At the EAM (force field) level, monoclinic MoTiNiAl₆ intermetallic in P2 (at a pressure of 7.5 GPa) shows a volume per atom of 15.3 A^3/atom.
According to DFT-PBE, tetragonal molybdenum vanadium boride MoVB₂ in I4₁md has a volume per atom of 9.8 A^3/atom.
According to r2SCAN+rVV10, orthorhombic Cr₂OSI₂ in Pmm2 (at a pressure of 3 GPa) has a volume per atom of 21.5 A^3/atom.
According to DFT-PBEsol, TaMo2N3 in P-6m2 has a volume per atom of 10.1 A^3/atom.